Calculated properties

Formula; System; Theory; Remark; Result
the reaction MoH2Cp2* → MoH2(Cp)* + (Cp)* on Mo(321) precovered with 6.6 CO per nm²; 1.67 nm² cell; RPBE//rev-vdW-DF2; the barrier may be too high, as the path starts above the reactants' lowest state; "energy of the transition state relative to the gas-phase reactant -0.29 eV; energy of the transition state less that on the clean surface, both relative to the gas 1.96 eV"
reaction Ir(C2H4)2(Cp)* → Ir(C2H4)(Cp)* + C2H4* on Ir(211) precovered with 5.5 H per nm²; surface cell area 1.82 nm²; rev-vdW-DF2; this method missed its lab check on clean surfaces' barriers; energy of the transition state relative to the gas-phase reactant -2.72 eV
the reaction HCHO* → CH2* + O* on Rh(111) precovered with 1.9 (MeCp) per nm²; 1.57 nm² cell; RPBE//rev-vdW-DF2; any barrier to entering the layer is left out; energy of the transition state relative to the gas-phase reactant 0.78 eV
the reaction CH3CH2OH* → CH3CHOH* + H* on Ru(0001) precovered with 2.9 PF3 per nm²; 1.02 nm² cell; RPBE//rev-vdW-DF2; any barrier to entering the layer is left out; energy of the transition state relative to the gas-phase reactant 0.82 eV